[r2SCAN] C6H14N4O4S (space group C2/c, no. 15): r2SCAN gap without the coupling = 5.25 eV
[r2SCAN] Cs2AgF4 (space group Cmce, no. 64): shear modulus = 11.8 GPa, Young's modulus = 31.4 GPa, Poisson ratio = 0.33, density = 5.02 g/cm³, hydrostatic bulk modulus = 30.5 GPa, universal anisotropy index = 1.0
[HSE06] Rb2TlFeCl6 (space group R-3m, no. 166): theoretical least direct gap = 2.29 eV, theoretical band gap with spin-orbit coupling = 2.23 eV
[r2SCAN+rVV10] Y8GaGe3Te4 (space group R-3m): states at the Fermi level = 0.40 per eV per atom
[r2SCAN shifted to the HSE06 gap + SOC] Ba2PbUS6 (space group C2/m, no. 12): refractive index at long wavelengths = 2.73, electronic permittivity = 7.47, refractive index at 589 nm = 3.40, birefringence at long wavelengths = 0.052, birefringence at 589 nm = 0.109, onset of direct absorption at 1 per μm = 1.66 eV
[HSE06] Sr5V2N6 (space group C2/c, no. 15): theoretical least direct gap = 1.31 eV, theoretical band gap with spin-orbit coupling = 1.20 eV
[r2SCAN] BaIrPdGa2 (space group P4/nmm, no. 129): mean Bader basin volume (Ba) = 23.8 Å³, mean Bader basin volume (Ir) = 26.7 Å³, mean Bader basin volume (Pd) = 21.4 Å³, mean Bader basin volume (Ga) = 15.5 Å³
[r2SCAN] Ta5Ni4P4 (space group I4/m, no. 87): shear modulus = 123 GPa, Young's modulus = 316 GPa, Poisson ratio = 0.28, density = 12.2 g/cm³, hydrostatic bulk modulus = 242 GPa, universal anisotropy index = 0.07